We ran r²SCAN on HfMoCr (Imma) and found that its formation energy is -0.03 eV/atom.
When AgIn₅S₈ (P4̄2m) is calculated with r²SCAN+rVV10, the shear modulus is 15.4 GPa, the Young's modulus is 40.3 GPa, the Poisson ratio is 0.31, the density is 4.43 g/cm³, the hydrostatic bulk modulus is 33.6 GPa and the universal anisotropy index is 1.8. In experiments on AgIn5S8 (spinel, Fd-3m), the density is 4.85 g/cm³ (experimental, not X-ray).
We ran r²SCAN+rVV10 on CsSbO₃ (R3̄) and found that its electrons per atom (filled shells, O 2p) is 5.1 and its band centre from the valence band top (filled shells, O 2p) is -1.64 eV.
When NaMn₂AcF₈ (I4̄) is calculated with r²SCAN+U, the mean Bader basin volume (Na) is 8.5 Å³, the mean Bader basin volume (Mn) is 10.9 Å³, the mean Bader basin volume (Ac) is 20.6 Å³ and the mean Bader basin volume (F) is 15.3 Å³.